We ran LAK on potassium strontium phosphide (K2SrP6) [No. 187] and found that its formation energy is -0.59 eV/atom.